Simulation summary

Within HSE06, cadmium tin oxide (CdSnO2) (No. 129) (cell parameters taken from ZnSnO2) is found to have a calculated lowest direct bandgap of 1.148 eV.
Within r2SCAN, magnesium cadmium zinc oxide (Mg3Cd3Zn2O8) (No. 25) is found to have an electron effective mass of 0.24 m0.
calcium aluminum zirconium oxide (CaAl2ZrO6) (No. 44) was studied in PBE (remark: doubtful: it includes the strain energy of another functional's geometry), where its ΔEf equals -3.08 eV atom⁻¹.
Within PBEsol, manganese nickel arsenide (MnNiAs) (No. 25) is found to have a mean atomic volume of 12.6 Å³/atom.
tantalum tungsten carbide (TaWC) (No. 156) was studied in PBEsol, where its density equals 16.14 g/cm^3, its mean NN distance equals 2.133 Å, its unit cell dimension a equals 3.073 Å, its length of lattice vector c equals 4.741 Å and its ⟨dNN⟩ (Ta site, 3-fold coordination) equals 2.163 Å.
barium hafnium tin sulfide (Ba3HfSn2S9) (No. 65) was studied in revTPSS (remark: doubtful: it includes the strain energy of another functional's geometry), where its ΔEf equals -1.36 eV atom⁻¹.
Ge4Te3Se (No. 160) was studied in r2SCAN, where its calculated lowest direct bandgap equals 0.472 eV.
Within PBE, zirconium platinum nickel silicide (Zr2PtNiSi4) (No. 6) is found to have a near-Fermi-level density of states (DOS, window half-width ≈ 0.2 eV) of 0.291 states/eV per atom.
Within r2SCAN, potassium tantalum niobium oxide (K3Ta2NbO9) (No. 123) (remark: without LO-TO splitting) is found to have a highest Γ-point phonon frequency of 836 1/cm.
lanthanum titanium silicide (LaTiSi2) (No. 31) (+1% isotropic strain within the (001) plane) was studied in r2SCAN, where its near-Fermi-level density of states (DOS, window half-width ≈ 0.2 eV) equals 0.616 states/eV per atom.
Within optB88-vdW, intermetallic Ag5CuSn2 (No. 25) (remark: doubtful: it includes the strain energy of another functional's geometry) is found to have a ΔEf of 0.02 eV atom⁻¹.
lanthanum yttrium copper sulfide (LaYCuS4) (No. 107) (external pressure of 10 GPa) was studied in PBEsol, where its unit cell dimension a equals 4.101 Å, its length of lattice vector c equals 14.99 Å, its density equals 5.526 g/cm^3, its mean NN distance equals 2.429 Å, its min. Cu–1NN distance equals 2.199 Å and its longest Cu–X distance (X = first-shell neighbor) equals 2.213 Å.
Within PBEsol, ZrMoSiGe (No. 47) (remark: doubtful: it relaxed to a cell whose proportions differ from the given one's by over 8%) is found to have a ΔEf of -0.29 eV atom⁻¹.
Within r2SCAN, Ti6C5 (C2/m) is found to have a ΔEf of -1.04 eV atom⁻¹.
Within PW91, HfSnGe2O8 (I-4) (remark: doubtful: it includes the strain energy of another functional's geometry) is found to have a ΔEf of -2.05 eV atom⁻¹.
Within PBE, Co8SiGe3 (P-6m2) is found to have a DOS spin polarization near EF of -1.16 % and a maximum local spin moment of 0.062 Bohr magnetons.